Calculated properties

Compound; Space group; Case; Method; Remark; Formation energy from the elements [eV/atom]
Hf2TiNbN4; Imma; ordered, space group Imma, 62% unlike pairs; TPSS; doubtful: it includes the strain energy of another functional's geometry; -1.64
Li2SrTaNbS7; Cmmm; -; revPBE; doubtful: it includes the strain energy of another functional's geometry; -1.04
MnSnN2; P3m1; -; rev-vdW-DF2; -; 0.05
chromium orthovanadate-III; -; -; DFT-PBEsol; -; -2.24
WTi3Si2Ge2; Pm; -; SevenNet-0 (machine-learned potential); doubtful: it relaxed to a cell whose proportions differ from the given one's by over 8%; -0.51
Hf2ZrO6; P-3m1; -; SevenNet-0+D3(BJ) (machine-learned potential); -; -3.53
TiFe2Pd; P4mm; -; SCAN; doubtful: it includes the strain energy of another functional's geometry; -0.30
PbMg2Se3; P-3m1; -; DFT-PBE; -; -0.98
CoPtCu; P3m1; -; DFT-PBEsol; not the ground state; 0.04
NbCoCu; Imma; -; DFT-PBEsol; -; -0.01
Zn5SSe2Te2; R3m; -; DFT-PBE; doubtful: it includes the strain energy of another functional's geometry; -0.57
V2Te3; P-31c; -; DFT (r2SCAN); doubtful: it includes the strain energy of another functional's geometry; -0.51
In4Al4N5P3; Pm; -; DFT-PBE; -; -0.35
antiperovskite ZnCo3C; -; -; DFT (LDA); -; -0.08
Hf2MoN3; Immm; -; DFT-PBE; doubtful; -1.18
SnGe3Te4; Pm; -; DFT (LDA); doubtful: it includes the strain energy of another functional's geometry; -0.06
MnFeNi6; Cmmm; -; DFT (LDA); doubtful: it includes the strain energy of another functional's geometry; -0.03
delafossite silver aluminum oxide; R-3m; -; DFT-PBE; -; -1.98
YW2Fe10; Immm; -; DFT-PBE; -; -0.01
Ca2TiSnO6; R3m; -; DFT-PBEsol; -; -2.72
Cs2PbPBr; Cmmm; -; PW91; doubtful: it includes the strain energy of another functional's geometry; -0.63
TaW2N3; Cm; -; revTPSS; doubtful: it includes the strain energy of another functional's geometry; -0.50
GeZrO3; Pnma; -; DFT-PBEsol; -; -2.41
CrFeI4; Cm; -; LAK; doubtful: it includes the strain energy of another functional's geometry; -0.59